Computed values

(0001)-oriented wurtzite Al0.86Sc0.14N between shorted (111)-oriented tantalum electrodes, 8-cation-layer monodomain film, minority cations ordered in zigzag chains, sharp interfaces, bcc Ta electrodes strained to the film lattice; TASK on r²SCAN+rVV10 geometries (remark: the same calculation in r2SCAN+rVV10 missed its lab check; an electrode reconstructed; includes any change in the interface's bonding); change in the electron barrier on polarization switching (pointing away from the electrode minus toward it) 0.02 eV
short-circuited Mo(110)/Hf0.5Zr0.5O2(001)/Mo(110) capacitor with a polar Pca2_1 film, 8 cation planes thick, ordered alloy, bcc Mo strained to fit the film, abrupt single-domain model, polarization counted from cubic fluorite, with 1/2 O removed for each outermost cation at its top interface, at the bottom electrode; TASK on r²SCAN+rVV10 geometries (remark: the same calculation in r2SCAN+rVV10 missed its lab check; includes any change in the interface's bonding); change in the electron barrier on polarization switching (pointing away from the electrode minus toward it) -0.01 eV
ferroelectric o-phase (Pca21) Hf0.5Zr0.5O2 (001) layer between two grounded O-terminated RuO2 (100) contacts, 8 cation planes thick, ordered alloy, rutile RuO2 strained to fit the film, abrupt single-domain model, polarization counted from cubic fluorite, with 1 O added for each outermost cation at its top interface, at the bottom electrode; spin-polarized r²SCAN+rVV10 on geometries relaxed without spin (remark: the same calculation in r2SCAN+rVV10 missed its lab check; carriers spilled into the film in r2SCAN+rVV10, so barriers and fields reflect a pinned band edge, not the interface; sensitive to spin; includes any change in the interface's bonding); change in the electron barrier on polarization switching (pointing away from the electrode minus toward it) 1.74 eV
short-circuited Pt(111)/Hf0.5Zr0.5O2(001)/Pt(111) capacitor with a polar Pca2_1 film, 8-cation-plane slab with ordered cations, fcc Pt epitaxially strained to the slab, atomically abrupt contacts, no domain walls, zero of polarization at cubic fluorite; PBEsol on r²SCAN+rVV10 geometries (remark: the same calculation in r2SCAN+rVV10 missed its lab check; the electrode is strained by up to 5.7%; an electrode reconstructed; includes any change in the interface's bonding); change in the electron barrier on polarization switching (pointing away from the electrode minus toward it) -0.39 eV
shorted thin-film capacitor of wurtzite-structured Ga0.67Sc0.33N(0001) with Ta-terminated TaC(111) as top and bottom electrodes, idealized single-domain stack with sharp interfaces, film of 8 cation planes with minority cations ordered in zigzag chains, its in-plane lattice imposed on TaC (NaCl prototype); LDA on r²SCAN+rVV10 geometries (remark: the same calculation in r2SCAN+rVV10 missed its lab check; includes any change in the interface's bonding); change in the electron barrier on polarization switching (pointing away from the electrode minus toward it) 0.75 eV
a shorted capacitor of wurtzite AlN (0001) between Ru(0001) electrodes, 8 cation planes thick, hcp Ru strained to fit the film, abrupt single-domain model, with 1/3 N removed for each outermost cation at its top interface, at the top electrode; TASK on r²SCAN+rVV10 geometries (remark: the same calculation in r2SCAN+rVV10 missed its lab check; includes any change in the interface's bonding); change in the electron barrier on polarization switching (pointing away from the electrode minus toward it) 2.14 eV
a shorted capacitor of tetragonal (P4mm) PbTiO3 (001) between Fe(001) electrodes, 17 cation planes thick, ending in PbO, bcc Fe strained to fit the film, abrupt single-domain model; PBEsol on r²SCAN+rVV10 geometries (remark: the same calculation in r2SCAN+rVV10 missed its lab check; carriers spilled into the film in r2SCAN+rVV10, so barriers and fields reflect a pinned band edge, not the interface; electrons in the film probably pin an interface's barrier; includes any change in the interface's bonding); change in the electron barrier on polarization switching (pointing away from the electrode minus toward it) 0.61 eV
short-circuited W(110)/Hf0.5Zr0.5O2(001)/W(110) capacitor with a polar Pca2_1 film, 8 cation planes thick, ordered alloy, bcc W strained to fit the film, abrupt single-domain model, polarization counted from cubic fluorite, with Hf in place of all the outermost cations at its top interface, at the bottom electrode; PBEsol on r²SCAN+rVV10 geometries (remark: the same calculation in r2SCAN+rVV10 missed its lab check; includes any change in the interface's bonding); change in the electron barrier on polarization switching (pointing away from the electrode minus toward it) -0.49 eV
ferroelectric o-phase (Pca21) Hf0.5Zr0.5O2 (001) layer between two grounded B-terminated ZrB2 (0001) contacts, monodomain ordered-alloy ferroelectric 8 cation layers thick, AlB2-type ZrB2 constrained to its in-plane lattice, abrupt interfaces, polarization with respect to Fm-3m fluorite; PBEsol with a finer k-mesh on r²SCAN+rVV10 geometries (remark: the same calculation in r2SCAN+rVV10 missed its lab check; includes any change in the interface's bonding); change in the electron barrier on polarization switching (pointing away from the electrode minus toward it) -0.77 eV
ferroelectric o-phase (Pca21) Hf0.5Zr0.5O2 (001) layer between two grounded Ti-terminated TiN (111) contacts, 8 cation planes thick, ordered alloy, rock-salt TiN strained to fit the film, abrupt single-domain model, polarization counted from cubic fluorite, with 1/2 O added and 1/2 H added for each outermost cation at its top interface, at the top electrode; PBEsol on r²SCAN+rVV10 geometries (remark: the same calculation in r2SCAN+rVV10 missed its lab check; includes any change in the interface's bonding); change in the electron barrier on polarization switching (pointing away from the electrode minus toward it) -0.25 eV
tetragonal PbTiO3(001) thin film (space group P4mm) with gold (001) top and bottom electrodes shorted together, 17 cation planes, terminated by PbO, fcc Au electrodes lattice-matched to the film by strain, abrupt single-domain supercell; r²SCAN+rVV10 (remark: this method missed its lab check; the electrode is strained by up to 5.7%; includes any change in the interface's bonding); change in the electron barrier on polarization switching (pointing away from the electrode minus toward it) 1.12 eV; effective screening length 0.075 Å
ferroelectric o-phase (Pca21) ZrO2 (001) layer between two grounded Ta-terminated TaC (111) contacts, 8 cation layers, rock-salt TaC strained to match the film, abrupt interfaces, single domain, polarization referenced to cubic fluorite; PBEsol with a finer k-mesh on r²SCAN+rVV10 geometries (remark: the same calculation in r2SCAN+rVV10 missed its lab check; includes any change in the interface's bonding); change in the electron barrier on polarization switching (pointing away from the electrode minus toward it) -0.72 eV
a shorted capacitor of wurtzite Al0.67Sc0.33N (0001) on Pt(111) and under Zr-ended ZrN(111), 8 cation planes thick, ordered alloy with zigzag chains of the rarer cation, fcc Pt and rock-salt ZrN strained to fit the film, abrupt single-domain model, at the top electrode; LDA on r²SCAN+rVV10 geometries (remark: the same calculation in r2SCAN+rVV10 missed its lab check; a band edge may be pinned at the Fermi level; includes any change in the interface's bonding); change in the electron barrier on polarization switching (pointing away from the electrode minus toward it) 0.56 eV
tetragonal P4mm PbZr0.5Ti0.5O3(001) slab between two Rh-terminated RhAl(001) contacts held at the same potential, 17 cation planes thick, ending in PbO, ordered alloy, CsCl-type RhAl strained to fit the film, abrupt single-domain model; LDA on r²SCAN+rVV10 geometries (remark: the same calculation in r2SCAN+rVV10 missed its lab check; the electrode is strained by up to 5.2%; includes any change in the interface's bonding); change in the electron barrier on polarization switching (pointing away from the electrode minus toward it) 0.48 eV
shorted thin-film capacitor of wurtzite-structured Al0.67Sc0.33N(0001) with Ti-terminated TiN(111) as top and bottom electrodes, 8 cation planes thick, ordered alloy with zigzag chains of the rarer cation, rock-salt TiN strained to fit the film, abrupt single-domain model, with Pt in place of the metal of the electrode's first plane at its top interface, at the bottom electrode; PBEsol on r²SCAN+rVV10 geometries (remark: the same calculation in r2SCAN+rVV10 missed its lab check; the electrode is strained by up to 5.6%; an electrode reconstructed; includes any change in the interface's bonding); change in the electron barrier on polarization switching (pointing away from the electrode minus toward it) -0.90 eV
short-circuited Ru(0001)/Hf0.5Zr0.5O2(111)/Ru(0001) capacitor with a polar Pca2_1 film, 6 cation planes thick, ordered alloy, hcp Ru strained to fit the film, abrupt single-domain model, polarization counted from cubic fluorite, with Sc in place of all the outermost cations and 1/2 O removed for each outermost cation at its top interface, at the top electrode; PBEsol with a finer k-mesh on r²SCAN+rVV10 geometries (remark: the same calculation in r2SCAN+rVV10 missed its lab check; includes any change in the interface's bonding); change in the electron barrier on polarization switching (pointing away from the electrode minus toward it) 0.05 eV